First-principles data

Crystal	Symmetry	Case	Theory	Theoretical smallest direct gap [eV]	measured
LaFCl$_2$	P6$_3$/mmc	-	rev-vdW-DF2	4.135	-
Nb2MoO8	Cmm2	+3% biaxial strain in the (001) plane, other dimensions held	MGGAC	2.047	-
C$_4$H$_8$N$_2$O$_4$	C2/m	-	OFR2	3.044	-
α-Zn3P2	P42/nmc	-2.4% uniaxial strain along [001]	PBE0@PBE	1.509	unstrained Zn3P2 (tetragonal, P42/nmc): band gap 1.5 eV (direct)